Simulation summary

free-standing ZrO2 slab (parent phase: monoclinic P21/c, orientation: (001), cation layers: 6), 2x1 cell, bare film, Si-doped at 1 Zr sites, cell area 54 Å², dopants in the 2nd cation layer by r2SCAN on r2SCAN+rVV10 geometries (remark: not checked against measurements) → solution energy (taking up α-cristobalite and giving off monoclinic ZrO2) 0.787 eV per Si, change on doping in the vacuum-level step (face near the dopants minus far face) -0.25 eV